First-principles data

AlZnAg$_2$F$_7$ weberite | r²SCAN+rVV10, averaged at 300 K | mean hole effective mass m$_h$*: 24.13 m_e
HgAs2O6 [P-31m] | r²SCAN+rVV10, averaged at 300 K | mean hole effective mass m$_h$*: 1.03 m_e
Ba$_5$Sb$_2$O$_2$ [C2/m] | r²SCAN, averaged at 300 K, over all directions | mean hole effective mass m$_h$*: 2.12 m_e
Aurivillius-phase strontium bismuth tantalum oxide [Cmc2$_1$] | r²SCAN+rVV10, without spin-orbit coupling, averaged at 300 K, over all directions | mean hole effective mass m$_h$*: 3.26 m_e